Computed values

With DFT-PBEsol, we obtain for Cu$_2$NiRu [R3m, No. 160] a formation energy of 0.13 eV per atom.
With DFT (LDA), we obtain for Hg substituting for Tl in TlGaF6 [R-3] (1 in 4) a net spin magnetisation per cell of 1 Bohr magnetons and a maximum spin magnetic moment on a single atom of 0.288 Bohr magnetons.
Calculations on a (001) thin film of GeNb (film thickness ~10 Å) with DFT-HSE06 yield a theoretical energy band gap of 0.00 eV.
With HISS, we obtain for the (110) surface of K3NbSe2Te2 [Fmm2] (8.1 Å film) a theoretical smallest direct gap of 2.571 eV.
Calculations on AgMgSr$_2$ [P4/mmm, No. 123] with HSE03+SOC yield a D(E) averaged from about 0.2 eV below to about 0.2 eV above E$_F$ of 0.796 states/eV per atom.
With DFT-r2SCAN, we obtain for a (11$\bar{2}$0) slab of Fe$_2$Ni$_5$ [R$\bar{3}$m, No. 166] (4.9 Å thick film) a D(E) averaged from about 0.2 eV below to about 0.2 eV above E$_F$ of 0.944 states/eV per atom, a spin polarization P close to the Fermi level of -65.26 % and a maximum spin magnetic moment on a single atom of 3.285 Bohr magnetons.
With DFT-HSE06, we obtain for a (10$\bar{1}$0) slab of Al$_3$Au$_2$CuHf$_3$ [P$\bar{6}$2m, No. 189] (11.6 Å thick film) (remark: doubtful: it includes the strain energy of another functional's geometry) a surface energy σ of 2.05 J/m^2.
Calculations on a bismuth atom occupying a gold lattice site (6-fold site) in Au$_3$Ni$_3$Te$_8$ [R$\bar{3}$m, No. 166] (1-in-6 replacement) with r2SCAN+SOC (remark: doubtful: it includes the strain energy of another functional's geometry) yield a substitution energy of 0.59 eV.
With DFT-PBEsol, we obtain for V2MoMn [Fm-3m] a D(E) averaged from about 0.4 eV below to about 0.4 eV above E$_F$ of 0.626 states/eV per atom.
Calculations on a vanadium atom occupying a molybdenum lattice site in MoO$_2$Rb$_2$S$_2$ [C2/c, No. 15] (1-in-4 replacement) with r2SCAN+D3(BJ) yield a theoretical maximum bandgap in the neighbourhood of the Fermi energy of 1.770 eV and a theoretical gap between the highest occupied and lowest unoccupied levels of 0.522 eV.
With r2SCAN+D3(BJ), we obtain for a 2D sheet of BiIn$_2$SbTe$_6$ [Pm, No. 6] (1L) (remark: doubtful) an E$_{vac}$ − E$_{CBM}$ of 4.65 eV.
Calculations on ordered Hf$_{0.5}$Ti$_{0.5}$NiSi$_{0.25}$Ge$_{0.75}$ [Cm, No. 8] with DFT (LDA) (remark: doubtful: it includes the strain energy of another functional's geometry) yield a formation energy of -0.79 eV per atom.
Calculations on a (11$\bar{2}$0) slab of BiMgO$_3$ [R$\bar{3}$, No. 148] (11.1 Å thick film) with HISS+SOC yield an E$_{vac}$ − E$_{CBM}$ of 4.29 eV.
With MACE-MPA-0 (machine-learned potential), we obtain for CuRh$_2$Sc$_4$Zn [R$\bar{3}$m, No. 166] an elastic constant C$_{44}$ of 36.90 GPa, a polycrystalline Poisson's ratio ν (Hill average) of 0.330, a longitudinal sound speed in the polycrystalline material of 4.899 km s⁻¹, a polycrystalline transverse sound velocity of 2.469 km s⁻¹ and a θ$_D$ from elastic constants of 318.4 K.
Calculations on NiRh$_4$Zn [C2/m, No. 12] with BLYP+SOC yield a theoretical energy band gap of 0.00 eV.
Calculations on a (110) slab of InNbTi$_2$ [Fm$\bar{3}$m, No. 225] (9.2 Å thick film) with MS-PBEl yield a vacuum work function of 4.22 eV.